Simulation summary

DD-RSH-CAM run on luzonite Ga₃AlAs₄ (space group P-43m, cubic), interstitial ruthenium atom (Ruᵢ), an ordered alloy finished: dNN(Ru–Al) at q = +2 = 2.56 Å, dNN(Ru–Al) at q = +1 = 2.53 Å, dNN(Ru–Al) at q = 0 = 2.50 Å